DFT results

## AlFeO$_3$ (space group Amm2)
HSE06 results
remark: not the ground state
largest spin moment on one atom: 4.007 μB

## Cl$_2$MnO$_2$Sr$_2$ (space group I4/mmm)
LDA+U results
largest spin moment on one atom: 4.509 μB

## Ni2CuAgC8N8 (space group Amm2)
rVV10 results
largest spin moment on one atom: 0.638 μB

## MoVTe4 (space group P-6m2), -4.5% uniaxial strain along [1-100]
rVV10 results
largest spin moment on one atom: 1.008 μB
energy relative to the unstrained cell: 15.58 meV/atom
uniaxial stress, positive in tension: -4.067 GPa

## C$_2$Eu (space group I4/mmm)
r2SCAN results
largest spin moment on one atom: 6.631 μB

## Ba3NiO4 (space group R-3c)
PBEsol results
largest spin moment on one atom: 1.231 μB

## AlCoMn$_2$ (space group F$\bar{4}$3m), +1.5% biaxial strain in the (110) plane
WC results
largest spin moment on one atom: 3.075 μB

## CrLa$_2$MoO$_8$ (space group C2), +1% uniaxial strain along [001]
PBEsol0 results
largest spin moment on one atom: 1.854 μB